| formula | space group | system | method | a-axis length [Å] | unit-cell parameter b [Å] | c-axis lattice parameter [Å] | mean dopant-site bond length (CN = 4) [Å] | relative change in volume per atom [%] |
|---|---|---|---|---|---|---|---|---|
| Cd3 S2 Se1 | Cmc2₁, orthorhombic | Al_Cd center (next to 2 S and 2 Se), 16.7% Al-doped | r2SCAN | 12.60 | 7.319 | 6.839 | 2.351 | -1.107 |